Calculated properties

When the reaction [C6H5O3P]H* + Hf(NMe2)4 → [C6H5O3P]Hf(NMe2)3* + HNMe2 (Hf(NMe2)4 = tetrakis(dimethylamido)hafnium) at a full inhibitor layer of phenylphosphonic acid (bound by PhPO3H2 + OH* → PC6H5O3* + H* + H2O; 3.3 per nm²), less one molecule per cell, on amorphous HfO2 with 6.7 OH per nm² (1.19 nm² cell, gas at 10 Pa) is calculated with transition-state theory on r2SCAN+rVV10 (remark: not checked against measurements; an upper limit; one patch of a glass that a learned potential made; the reference layer relaxed to a lower form; with estimated vibrations), the log10 of the net rate per site in s⁻¹ at 150 °C, for this reaction in the absence of competing ones is 4.1, the log10 of the net rate per site in s⁻¹ at 250 °C, for this reaction in the absence of competing ones is 4.1 and the log10 of the net rate per site in s⁻¹ at 350 °C, for this reaction in the absence of competing ones is 4.0.
When the reaction Mo(CO)6 → Mo(CO)5* + CO* at a full inhibitor layer of butanethiol (bound by BuSH → C4H9S* + ½ H2; 5.6 per nm²), less one molecule per cell, on clean TiN(100) (cell footprint 1.78 nm², gas pressure set to 10 Pa) is calculated with transition-state theory on r2SCAN+rVV10 (remark: not checked against measurements; a structure isn't fully relaxed; from a constrained structure, not a true saddle; other bonds change too; the product can fall back, so it assumes a further step that takes 1 s; the reference layer relaxed to a lower form; with estimated vibrations), the log10 of the net rate per site in s⁻¹ at 150 °C, for this reaction in the absence of competing ones is -28.5, the log10 of the net rate per site in s⁻¹ at 250 °C, for this reaction in the absence of competing ones is -24.9 and the log10 of the net rate per site in s⁻¹ at 350 °C, for this reaction in the absence of competing ones is -23.4.
We ran transition-state theory on HSE06-D3(BJ)//r2SCAN+rVV10 on the reaction O-H* + CoCp(CO)2 → O-Co(CO)2* + CpH (CoCp(CO)2 = dicarbonyl(cyclopentadienyl)cobalt) at a full inhibitor layer of acetic acid (bound by AcOH + OH* → C2H3O2* + H2O; 3.4 per nm²), less one molecule per cell, on amorphous SiO₂ with 4.1 OH per 100 Å² of surface (cell footprint 1.45 nm², gas pressure set to 10 Pa) (remark: not checked against measurements; one patch of a glass that a learned potential made; the slab has a lower form; with estimated vibrations) and found that its log10 of the net rate per site in s⁻¹ at 150 °C, for this reaction in the absence of competing ones is -20.0, its log10 of the net rate per site in s⁻¹ at 250 °C, for this reaction in the absence of competing ones is -16.2 and its log10 of the net rate per site in s⁻¹ at 350 °C, for this reaction in the absence of competing ones is -13.7.